NaInSn2 (space group P212121), neutral In vacancy, In-rich
functional: r2SCAN+rVV10
defect formation energy: 2.35 eV

Cd$_{2}$Ti$_{3}$O$_{8}$ (space group C2/m), neutral point defect V$_{\mathrm{O}}$, O-rich chemical potentials
functional: hybrid DFT (HSE06)
defect formation energy: 4.53 eV

KBaPO$_{4}$ (space group Pnma), neutral point defect V$_{\mathrm{Ba}}$, Ba-rich chemical potentials
functional: DFT (r2SCAN)
defect formation energy: 10.70 eV

Bi4As2Se3 (space group P-3m1), neutral Se vacancy, Se-rich
functional: DFT (r2SCAN)
defect formation energy: 1.62 eV

Na$_{2}$Ag$_{2}$Zn$_{15}$ (space group R$\bar{3}$m), neutral point defect V$_{\mathrm{Zn}}$, Zn-rich chemical potentials
functional: DFT (r2SCAN)
defect formation energy: 0.58 eV

LiScO$_{2}$ (space group I4$_{1}$/amd), neutral point defect V$_{\mathrm{O}}$, O-rich chemical potentials
functional: DFT (r2SCAN)
defect formation energy: 7.23 eV

Al$_{2}$GeTe (space group I$\bar{4}$2d), neutral point defect V$_{\mathrm{Ge}}$, Ge-rich chemical potentials
functional: r2SCAN+rVV10
defect formation energy: 2.91 eV

Ti$_{2}$NiAl$_{3}$ (space group P6$_{3}$/mmc), neutral point defect V$_{\mathrm{Ti}}$, Ti-rich chemical potentials
functional: DFT (r2SCAN)
defect formation energy: 2.97 eV

In2Si2O7 (space group C2/m), neutral O vacancy, O-rich
functional: hybrid DFT (HSE06)
defect formation energy: 5.23 eV

Ca$_{4}$Ga$_{2}$N (space group I4$_{1}$/amd), neutral point defect V$_{\mathrm{Ga}}$, Ga-rich chemical potentials
functional: DFT (r2SCAN)
defect formation energy: 1.75 eV

AuLa3N (space group Pnma, No. 62), neutral missing N atom (v(N)), N-rich
functional: DFT (r2SCAN)
defect formation energy: 3.54 eV

In$_{2}$TeSe$_{4}$ (space group I4/m), neutral point defect V$_{\mathrm{Te}}$, Te-rich chemical potentials
functional: r2SCAN+rVV10
defect formation energy: 1.80 eV

ZnGa$_{2}$GeN$_{4}$ (space group I$\bar{4}$2m), neutral point defect V$_{\mathrm{Zn}}$, Zn-rich chemical potentials
functional: DFT (r2SCAN)
defect formation energy: 5.36 eV

Hf$_{5}$ZrN$_{3}$ (space group C2/m), neutral point defect V$_{\mathrm{N}}$, N-rich chemical potentials
functional: DFT (r2SCAN)
defect formation energy: 3.88 eV

ZrTi$_{3}$In$_{2}$N$_{2}$ (space group P3m1), neutral point defect V$_{\mathrm{Zr}}$, Zr-rich chemical potentials
functional: DFT (r2SCAN)
defect formation energy: 2.63 eV

IrVO$_{5}$ (space group C2/c), neutral point defect Vac$_{\mathrm{V}}$, V-rich chemical potentials
functional: r2SCAN+U
defect formation energy: 9.92 eV

Ag$_{2}$MgGeSe$_{4}$ (space group I$\bar{4}$), neutral point defect V$_{\mathrm{Ag}}$, Ag-rich chemical potentials
functional: DFT (r2SCAN)
defect formation energy: 0.84 eV

LaNb$_{7}$O$_{12}$ (space group P2$_{1}$/c), neutral point defect V$_{\mathrm{Nb}}$, Nb-rich chemical potentials
functional: DFT (r2SCAN)
defect formation energy: 3.33 eV

Ag$_{4}$Sn$_{3}$Se$_{8}$ (space group R$\bar{3}$m), neutral point defect V$_{\mathrm{Ag}}$, Ag-rich chemical potentials
functional: r2SCAN+rVV10
defect formation energy: -0.17 eV

Pt3Bi2S2 (space group I213), neutral Pt vacancy, Pt-rich
functional: DFT (r2SCAN)
defect formation energy: 0.67 eV

ZnInAsSe (space group R3m), neutral point defect V$_{\mathrm{Se}}$, Se-rich chemical potentials
functional: r2SCAN+rVV10
defect formation energy: 3.27 eV

SrYPd$_{2}$ (space group P2$_{1}$/m), neutral point defect V$_{\mathrm{Sr}}$, Sr-rich chemical potentials
functional: r2SCAN+rVV10
defect formation energy: 2.44 eV

MgPt5Sb (space group P4/mmm), neutral Pt vacancy, Pt-rich
functional: DFT (r2SCAN)
defect formation energy: 1.29 eV

TiNi$_{2}$Rh (space group P4/mmm), neutral point defect V$_{\mathrm{Ti}}$, Ti-rich chemical potentials
functional: DFT (r2SCAN)
defect formation energy: 4.15 eV